Simulation summary

r2SCAN ΔSCF on r2SCAN+rVV10 geometries predicts that a C atom (in C2F3O2; bonded to 3 F and C) of reacted CF3COOH (split into C2F3O2 (on Zr) and H (on O)) on hydroxylated m-ZrO2(-111) slab with 4.5 bridge-bonded OH per nm² of surface (coverage 0.75 per nm²) (remark: not checked against measurements; other products may be lower) has a ΔBE_initial-state(C 1s) vs. C bonded to 3 F and C in CF3COOH(g) of -0.18 eV.
r2SCAN ΔSCF on r2SCAN+rVV10 geometries gives a C atom (bonded to 3 H and Si; one of 2 alike) of intact adsorbed SiMe2(NMe2)2 on bare Ru(0001) surface (coverage 0.99 per nm²) (remark: not checked against measurements) an initial-state part of the C 1s shift (relative to C bonded to 3 H and Si in gaseous SiMe2(NMe2)2, after adding the adsorbate-free surface's work function) of 2.28 eV.
r2SCAN ΔSCF on r2SCAN+rVV10 geometries gives a C atom (in C2H3O2; bonded to 2 O and C) of reacted acetic acid (split into C2H3O2 (on Hf) and H (on O)) on hydroxylated m-HfO2(-111) surface with terminal OH, bridging OH and H2O coverages of 2.3, 2.3 and 2.3 nm⁻² (coverage 0.76 per nm²) (remark: not checked against measurements; other products may be lower) a ΔBE_initial-state(C 1s) vs. C bonded to 2 O and C in AcOH(g) of 0.07 eV.
r2SCAN ΔSCF on r2SCAN+rVV10 geometries gives a C atom (bonded to 3 H and C; one of 3 alike) of intact adsorbed NEt3 on TiN(100) (clean surface) (coverage 0.86 per nm²) (remark: not checked against measurements) an initial-state part of the C 1s shift (relative to C bonded to 3 H and C in gaseous NEt3, after adding the adsorbate-free surface's work function) of 0.89 eV.
r2SCAN ΔSCF on r2SCAN+rVV10 geometries gives a C atom (in COS; bonded to O and S, and to Si of the surface) of reacted COS (inserted into a surface Si-Si bond) on H–Si(100)(2×1) with one Si–H bond per dimer atom (coverage 0.85 per nm²) (remark: not checked against measurements; other products may be lower) an initial-state part of the C 1s shift (relative to C bonded to O and S in gaseous COS) of -1.16 eV.
r2SCAN ΔSCF on r2SCAN+rVV10 geometries predicts that a C atom (in C4H10AlO; bonded to 3 H and Al) of reacted AlMe2(OiPr) (split into C4H10AlO (on Al and Ru) and CH3 (on Ru)) on RuAl(110) (clean surface) (coverage 1.00 per nm²) (remark: not checked against measurements; other products may be lower) has an initial-state part of the C 1s shift (relative to C bonded to 3 H and Al in gaseous AlMe2(OiPr), after adding the adsorbate-free surface's work function) of 0.60 eV.
r2SCAN ΔSCF on r2SCAN+rVV10 geometries gives a C atom (in C4F6; bonded to 2 C and F; one of 2 alike) of reacted hexafluorobutadiene (inserted into a surface Ge-Si bond) on Si0.5Ge0.5(100)-(2×1) slab whose dimer atoms each carry one H (coverage 0.82 per nm²) (remark: not checked against measurements; one random arrangement of the alloy; other products may be lower) an initial-state part of the C 1s shift (relative to C bonded to 2 C and F in gaseous C4F6) of -0.26 eV.
r2SCAN ΔSCF on r2SCAN+rVV10 geometries gives a C atom (in CH3In; bonded to 3 H and In) of reacted InMe3 (split into CH3In (on Ir) and 2 × CH3 (on Ir)) on bare Ir(111) surface (coverage 0.98 per nm²) (remark: not checked against measurements; other products may be lower) an initial-state part of the C 1s shift (relative to C bonded to 3 H and In in gaseous InMe3, after adding the adsorbate-free surface's work function) of 1.86 eV.